Calculations on BiAlO3 (space group Pmm2) (at 3 GPa) with PBE yield a first-shell O bond distance (max.) of 2.203 angstrom and a volume strain εV of -4.112 %.